Compound  Functional  Remark  Activation barrier from the separately adsorbed reactants [eV]
the reaction NH3* + I* → NH2* + HI* on Si-terminated IrSi(011) (axes b < a < c)  r2SCAN+rVV10//rev-vdW-DF2  the same calculation in rev-vdW-DF2 missed its lab check  1.71